First-principles data

At the r2SCAN meta-GGA level, MgZnCdHgTe4 (space group I-4) shows an average volume per atom of 33 Å3/atom.
According to SevenNet-l3i5 (machine-learned potential), a neutral native Co interstitial in Co3 Mo1 Si5 (space group #119) (36-atom cell, from the pure elements) has a formation enthalpy of -0.9 eV.
According to r2SCAN meta-GGA, a (101)-oriented film of Ag4 Ca5 Zn1 (about 7 Å thick ({510} on the underlying cubic axes), with Au for the outermost Ag) has an E_vac − EF of 3.2 eV.
According to DFT (PBEsol), In substituting for Ge in Ca5GaGe2 (space group I4/mcm) (1 in 8) has a substitution energy E_sub of 0.9 eV.
According to DFT-LDA, Cu-site Pt in infinite-layer SrCuO2 (space group #123) (1 in 8) has a D(E) averaged from about 0.4 eV below to about 0.4 eV above EF of 0.345 states/eV per atom.
According to r2SCAN meta-GGA, La2 Ni1 Pt1 Sn1 (space group #6) has an average volume per atom of 24 Å3/atom.
According to DFT (PBEsol), the B3 Hf2 (100) surface (space group #63) (3.4 Å film) has a D(E) averaged from about 0.2 eV below to about 0.2 eV above EF of 0.540 states/eV per atom.
According to HSE06 hybrid DFT, a neutral Ag vacancy (site 1 of 5) in Ag5Cu4 (space group I4mm) (36-atom cell) has a D(E) averaged from about 0.4 eV below to about 0.4 eV above EF of 0.235 states/eV per atom.